At the HSE06 level, a film, in (0001) orientation, of Ca4 Pd1 Pt2 (about 8 Å thick (on the ordered crystal's own axes), with Sr for the outermost Ca) shows a theoretical bandgap energy of 0.00 eV.
According to HSE06, the (101) surface of Ta4NiP in P4/mcc (3.8 Å film) has a theoretical bandgap energy of 0.00 eV.
At the TASK level, the (010) face of La2 O6 Sc1 Y1 in No. 14 (8.9 Å film) (remark: doubtful: the result may have an error that comes from the set-up or the analysis) shows a theoretical bandgap energy of 5.03 eV.
According to HSE06, the (10-11) face of Ag1 Pt1 in No. 166 (9.6 Å film) has a theoretical bandgap energy of 0.00 eV.
At the HSE06 level, the (110) face of Ca2 La1 Y1 in No. 99 (7.9 Å film) shows a theoretical bandgap energy of 0.00 eV.
According to HSE12s, the (110) face of Co5 Cu1 Ga4 in No. 123 (6.0 Å film) has a theoretical bandgap energy of 0.00 eV.
At the HSE06 level, Au2 Ba2 Lu1 Sc1 Te6 in No. 12 shows a theoretical bandgap energy of 0.93 eV.
According to PBEsol, S1 Sc2 in No. 129 has a theoretical bandgap energy of 0.00 eV.
At the PBEsol level, the (10-11) surface of Mo3N2 in R-3m (7.3 Å film) shows a theoretical bandgap energy of 0.00 eV.
According to PBEsol, the (100) surface of BaFe2Se4 in I4/m (7.7 Å film) has a theoretical bandgap energy of 0.00 eV.
At the LDA level, the (010) face of Cu1 Sn1 Zr1 in No. 62 (4.3 Å film) shows a theoretical bandgap energy of 0.00 eV.
At the PBEsol level, In2 Sn1 Sr1 Zn1 in No. 107 shows a theoretical bandgap energy of 0.00 eV.
According to PBEsol, the (110) face of Ag2 Mg3 Rh1 in No. 123 (11.2 Å film) has a theoretical bandgap energy of 0.00 eV.
According to LDA (VWN), Au1 La2 Si2 Zn1 in No. 187 has a theoretical bandgap energy of 0.00 eV.
According to HSEsol+SOC, the (110) surface of TiTaMoRh in F-43m (8.8 Å film) has a theoretical bandgap energy of 0.00 eV.
At the HSE06 level, the (010) face of La2 Mg1 O6 Pt1 in No. 14 (11.3 Å film) shows a theoretical bandgap energy of 2.04 eV.